DFT results

Ra$_2$LaPtO$_6$ in Fm-3m by r²SCAN → average spin moment m$_s$ per Pt site including the moments it induces 0.99 μB
Ca2Ni5Zn12 in R-3m by r²SCAN → interband ε$_2$ at 3 eV 12, interband ε$_2$ at 5 eV 5.3